DFT results

Task: estimate the DFT (r2SCAN) result for Na3BiO4 (P2/c).
Answer: d_NN(Bi–O) 2.05 angstrom and d_NN(Na–O) 2.31 angstrom

Task: estimate the DFT (r2SCAN) result for B2 ScZn (Pm-3m, No. 221).
Answer: d_NN(Sc–Zn) 2.88 angstrom

Q: What does DFT (r2SCAN) give for Nd3NS3 (Pnma)?
A: The d_NN(Nd–N) is 2.28 angstrom and the d_NN(Nd–S) is 2.83 angstrom.

Q: What does DFT (r2SCAN) give for NaCu₄As₂ (R-3m, No. 166)?
A: The d_NN(Cu–As) is 2.41 angstrom and the d_NN(Na–As) is 3.10 angstrom.

Q: What does DFT (r2SCAN) give for NpAs (Fm-3m)?
A: The d_NN(Np–As) is 2.97 angstrom.

Q: What does r2SCAN+rVV10 give for RbMgCl3 (P63/mmc)?
A: The d_NN(Mg–Cl) is 2.46 angstrom and the d_NN(Rb–Cl) is 3.52 angstrom.

Task: estimate the r2SCAN+rVV10 result for Ba2HoInSe5 (Cmc21).
Answer: d_NN(In–Se) 2.52 angstrom, d_NN(Ho–Se) 2.73 angstrom and d_NN(Ba–Se) 3.26 angstrom

Task: estimate the r2SCAN+rVV10 result for Ba₃LaBiS₆ (R-3c, No. 167).
Answer: d_NN(Bi–S) 2.78 angstrom, d_NN(La–S) 2.92 angstrom and d_NN(Ba–S) 3.16 angstrom

Q: What does DFT (r2SCAN) give for BiScS₃ (R3c, No. 161)?
A: The d_NN(Sc–S) is 2.56 angstrom and the d_NN(Bi–S) is 2.78 angstrom.

Q: What does DFT (r2SCAN) give for Nd₃OsO₇ (Cmcm, No. 63)?
A: The d_NN(Os–O) is 1.97 angstrom and the d_NN(Nd–O) is 2.29 angstrom.

Task: estimate the DFT (r2SCAN) result for ZnP₄ (P4₁2₁2, No. 92).
Answer: P–P nearest-neighbor distance 2.18 angstrom and d_NN(Zn–P) 2.53 angstrom

Q: What does DFT (r2SCAN) give for NaYS2 (R-3m)?
A: The d_NN(Y–S) is 2.75 angstrom and the d_NN(Na–S) is 2.92 angstrom.

Task: estimate the DFT (r2SCAN) result for AgCuGeSe₃ (Cc, No. 9).
Answer: d_NN(Ge–Se) 2.34 angstrom, d_NN(Cu–Se) 2.39 angstrom and d_NN(Ag–Se) 2.62 angstrom

Q: What does DFT (r2SCAN) give for YbBi₂O₄Br (P4/mmm, No. 123)?
A: The d_NN(Bi–O) is 2.23 angstrom, the d_NN(Yb–O) is 2.35 angstrom and the d_NN(Bi–Br) is 3.47 angstrom.

Q: What does r2SCAN+rVV10 give for Sb₂S₃ (P-1, No. 2)?
A: The d_NN(Sb–S) is 2.45 angstrom.

Task: estimate the DFT (r2SCAN) result for RbMgBO₃ (P2₁3, No. 198).
Answer: d_NN(B–O) 1.37 angstrom, d_NN(Mg–O) 2.12 angstrom and d_NN(Rb–O) 2.85 angstrom